Calculations on niobium incorporated on the aluminum sublattice in Al7BN8 [Cm] (ordered compound, not a random alloy, Wyckoff site 4b, 4 × N at d_avg = 1.90 Å) with DD-RSH-CAM (remark: less sure for a partly filled d or f shell; the carriers may be the host's own; a charge may not be stable) yield an E(-/2-) - E_VBM of 5.07 eV and an E_CBM - E(-/2-) of 0.82 eV.